[HSE06//r2SCAN+rVV10] single gold adatom on the chlorine-terminated (111) surface of silicon (one chlorine atom per top-layer atom) (remark: the same calculation in r2SCAN+rVV10 missed its lab check on barriers; the adatom is metastable, as it's lower once it enters or rearranges the surface; may depend on the cell and k-mesh): lowest hopping diffusion barrier = 0.127 eV